Computed values

When Pt2CrSe6 (space group C2/m) is calculated with r2SCAN+rVV10, the plasma frequency is 1.96 eV, the rms Fermi velocity is 2.82 ×10⁵ m/s, the resistivity times mean free path is 38.8 ×10⁻¹⁶ Ω m², the lowest plasma frequency is 1.58 eV, the highest plasma frequency is 2.44 eV and the resistivity times mean free path along best axis is 27.5 ×10⁻¹⁶ Ω m².
We ran r²SCAN on Hf2RhAs (space group P2_1/m) and found that its states at the Fermi level is 0.59 per eV per atom.
When Cu2BCl6 (space group Ibam) is calculated with r2SCAN+U+rVV10, the volume is 23.2 Å³ per atom.
We ran r²SCAN on Ca3Pt2 (space group R-3) and found that its electrons per atom (filled shells, Pt 5d) is 9.5 and its band centre from the Fermi level (filled shells, Pt 5d) is -2.86 eV.